First-principles data

V_O–H complex near the a-La2O3/a-SiO2 interface, d_int = 1.6 Å (in a-SiO2, from interface #1) by HSE06 (remark: one site in one model; not checked against measurements) => E_bind (> 0 if bound) relative to interstitial H 3.5 Å into amorphous SiO2, E_F at CBM (a-La2O3) 0.38 eV